crystal, space group, theory, net spin moment [μB per atom]
H2SiO, No. 2, r2SCAN+D4, 0.0
MnPd2Ga4, No. 131, r²SCAN, 0.0
Cs2LiWCl6, No. 225, r2SCAN+rVV10, 0.0
Tc2CoBe3, No. 194, r²SCAN, 0.0